Relaxed structures from a DFT study of the reaction N2H4(g) → NH2* + NH2* (dissociative adsorption; NH2 goes to the Al atom and NH2 to the N atom) at two top atoms that face each other across a trough (bare Al and bare N) on clean AlN(10-10)

They can include metastable forms, forms that only their symmetry keeps from distorting, and reference structures, such as a clean host or a free molecule. Many lattices were held, and may come from another functional. Learned potentials proposed many of the starting structures, and made any amorphous part.

A slab (48 Al, 20 H and 50 N atoms), relaxed in r2SCAN+rVV10 with the first 48 atoms held:
118
Lattice="12.4152 0 0 0 9.9456 0 0 0 22.5" pbc="T T F"
H 0 4.48 6
H 3.104 4.48 6
H 6.208 4.48 6
H 9.311 4.48 6
H 0 9.453 6
H 3.104 9.453 6
H 6.208 9.453 6
H 9.311 9.453 6
H 0 2.213 6.542
H 3.104 2.213 6.542
H 6.208 2.213 6.542
H 9.311 2.213 6.542
H 0 7.186 6.542
H 3.104 7.186 6.542
H 6.208 7.186 6.542
H 9.311 7.186 6.542
Al 0 0 7.501
Al 3.104 0 7.501
Al 6.208 0 7.501
Al 9.311 0 7.501
N 0 1.898 7.501
N 3.104 1.898 7.501
N 6.208 1.898 7.501
N 9.311 1.898 7.501
Al 0 4.973 7.501
Al 3.104 4.973 7.501
Al 6.208 4.973 7.501
Al 9.311 4.973 7.501
N 0 6.871 7.501
N 3.104 6.871 7.501
N 6.208 6.871 7.501
N 9.311 6.871 7.501
Al 1.552 2.486 8.397
Al 4.656 2.486 8.397
Al 7.76 2.486 8.397
Al 10.863 2.486 8.397
N 1.552 4.385 8.397
N 4.656 4.385 8.397
N 7.76 4.385 8.397
N 10.863 4.385 8.397
Al 1.552 7.459 8.397
Al 4.656 7.459 8.397
Al 7.76 7.459 8.397
Al 10.863 7.459 8.397
N 1.552 9.357 8.397
N 4.656 9.357 8.397
N 7.76 9.357 8.397
N 10.863 9.357 8.397
N 1.555 1.873 10.167
N 4.659 1.873 10.163
N 7.74 1.88 10.201
N 10.875 1.878 10.201
Al 1.545 4.926 10.194
Al 4.658 4.929 10.187
Al 7.758 4.925 10.199
Al 10.865 4.926 10.197
N 1.542 6.843 10.169
N 4.664 6.84 10.164
N 7.763 6.844 10.174
N 10.863 6.848 10.173
Al 1.546 9.921 10.185
Al 4.652 9.927 10.175
Al 7.765 9.921 10.191
Al 10.87 9.919 10.209
Al 3.103 7.426 11.009
Al 6.21 7.432 11.025
Al 9.315 7.453 11.038
Al 12.412 7.463 11.039
Al 0.038 2.468 11.109
Al 3.109 2.491 11.051
Al 6.161 2.49 11.105
Al 9.311 2.477 11.061
N 3.109 4.378 11.058
N 6.204 4.372 11.09
N 9.309 4.363 11.088
N 12.41 4.354 11.077
N 3.115 9.303 11.057
N 6.195 9.325 11.083
N 9.305 9.341 11.104
N 0.011 9.351 11.113
N 3.097 1.825 12.768
N 3.12 6.836 12.837
Al 3.019 9.934 12.828
Al 6.277 0.01 12.859
N 9.307 1.855 12.909
Al 0.007 4.914 12.932
Al 3.114 4.905 12.919
N 6.209 6.822 12.866
N 9.311 6.826 12.868
N 12.403 6.826 12.851
N 0.065 1.868 12.978
N 6.142 1.87 12.952
Al 6.173 4.877 12.963
Al 9.309 4.919 12.954
Al 0.022 9.916 13.012
Al 9.317 9.903 12.984
Al 7.728 2.603 13.529
Al 10.888 2.597 13.54
Al 1.549 7.511 13.501
Al 4.658 7.464 13.516
Al 7.764 7.552 13.501
Al 10.867 7.56 13.509
N 4.636 4.328 13.74
N 1.557 4.406 13.676
N 7.752 4.358 13.728
N 10.863 4.353 13.719
N 4.661 9.325 13.732
N 7.733 9.306 13.748
Al 1.686 2.602 13.777
N 1.593 9.266 13.754
N 10.867 9.307 13.75
Al 4.446 2.499 13.898
N 4.696 0.252 14.923
N 2.89 2.475 15.321
H 5.55 0.044 15.446
H 3.906 0.006 15.519
H 2.812 3.343 15.846
H 2.824 1.718 15.994
